Formula	Case	Theory	Remark	Result
Y- and Ta-codoped o-ZrO<sub>2</sub> (Pca2₁), Y at 6.25% and Ta at 6.25% of the cation sublattice	(001) film, -2% biaxial strain, one Zr<sub>28</sub>Y<sub>2</sub>Ta<sub>2</sub>O<sub>64</sub> SQS, lowest-barrier unconstrained switching path found, 32 f.u.	HSE06 on r2SCAN+rVV10 geometries	not checked against measurements	switching barrier 35.1 meV per formula unit
Y- and Nb-codoped o-HfO<sub>2</sub> (Pca2₁), Y at 3.12% and Nb at 3.12% of the cation sublattice	no applied stress, one quasirandom Hf<sub>30</sub>YNbO<sub>64</sub> supercell, single-domain homogeneous reversal by way of the T phase (P4_2/nmc)	r2SCAN+rVV10	not checked against measurements	switching barrier 75.0 meV per formula unit; energy of the reversed state relative to the start, with the dopants left in place -1.7 meV per formula unit; spontaneous polarization (half the charge switched along c) 53.8 μC/cm²
polar orthorhombic (Pca21) Hf0.5Zr0.5O2 with Ca on 3.12% of the cation sites and compensating vacancies on 1.56% of the O sites	(001) film at +2% biaxial strain, one quasi-random Zr16Hf15CaO63 cell, uniform polarization reversal with oxygen crossing the cation planes, through Pbcm	r2SCAN+rVV10	not checked against measurements	switching barrier 153.5 meV per formula unit; energy of the reversed state relative to the start, with the dopants left in place 0.8 meV per formula unit; spontaneous polarization (half the charge switched along c) 68.6 μC/cm²
wurtzite-structure AlN with 8.33% of its cation sites occupied by Gd	(0001) film, +3% biaxial strain, one Al<sub>44</sub>Gd<sub>4</sub>N<sub>48</sub> SQS, lowest-barrier unconstrained switching path found, 48 f.u.	r²SCAN	not checked against measurements	switching barrier 59.5 meV per formula unit
wurtzite-structure Al<sub>0.67</sub>Sc<sub>0.33</sub>N with 8.33% of its cation sites occupied by La	(0001) film, -1% biaxial strain, Al<sub>28</sub>Sc<sub>16</sub>La<sub>4</sub>N<sub>48</sub> SQS cell, homogeneous polarization switching via the h-BN-like structure	LDA	not checked against measurements	switching barrier 318.5 meV per formula unit; energy of the reversed state relative to the start, with the dopants left in place 12.6 meV per formula unit; spontaneous polarization (half the charge switched along c) 109.9 μC/cm²
Ba-doped polar orthorhombic HfO<sub>2</sub> (Pca2₁) with Ba on 3.12% of cation sites and charge-compensating vacancies on 1.56% of O sites	(111) layer under equibiaxial strain of -3%, one Hf<sub>31</sub>BaO<sub>63</sub> special quasi-random cell, domain-wall-free polarization reversal through the tetragonal phase	HSE06 on r2SCAN+rVV10 geometries	not checked against measurements; the tetragonal structure is no minimum here, so the path may pass by others	switching barrier 76.8 meV per formula unit
Ni-doped polar orthorhombic Hf<sub>0.5</sub>Zr<sub>0.5</sub>O<sub>2</sub> (Pca2₁) with Ni on 6.25% of cation sites and charge-compensating vacancies on 3.12% of O sites	stress-free cell, one SQS of composition Hf<sub>15</sub>Zr<sub>15</sub>Ni<sub>2</sub>O<sub>62</sub>, uniform +P to -P reversal, polar ↔ spacer layers	LDA	not checked against measurements	switching barrier 51.1 meV per formula unit; energy of the reversed state relative to the start, with the dopants left in place 41.3 meV per formula unit; spontaneous polarization (half the charge switched along c) 46.7 μC/cm²
polar orthorhombic (Pca21) Hf0.5Zr0.5O2 with Yb on 12.5% of the cation sites and compensating vacancies on 3.12% of the O sites	stress-free, one quasi-random Hf14Zr14Yb4O62 cell, uniform polarization reversal with the polar and spacer layers swapping roles	HSE06 on r2SCAN+rVV10 geometries	not checked against measurements	switching barrier 38.0 meV per formula unit
Gd- and Nb-codoped o-HfO<sub>2</sub> (Pca2₁), Gd at 12.5% and Nb at 12.5% of the cation sublattice	zero external stress, single Hf<sub>24</sub>Gd<sub>4</sub>Nb<sub>4</sub>O<sub>64</sub> SQS cell, lowest-lying free (unconstrained) switching path found, 32-f.u. cell	LDA	not checked against measurements	switching barrier 30.0 meV per formula unit